First-principles data

r2SCAN+rVV10 predicts that the Co(0001)–polar orthorhombic hafnia-type HfO2(100) interface (remark: this method failed a lab check: a work of adhesion's change between two substrates) has a reversible work per unit area to separate the interface into two free surfaces of 1.40 J m⁻², a Wad (capped at 2γ_metal) of 1.40 J m⁻² and an equilibrium contact angle of 117 deg.